Cu2SiS3 (Imm2) by LDA => volume 16.7 Å³ per atom
Mg2PdAl (P6_3/mmc, No. 194) by PET-OMat-S (machine-learned potential) => volume 18.3 Å³ per atom
TiZnGe (P-6m2) by optPBE-vdW => volume 15.7 Å³ per atom
SnGeTi2O6 (Pm, No. 6) by r2SCAN+rVV10 => volume 13.8 Å³ per atom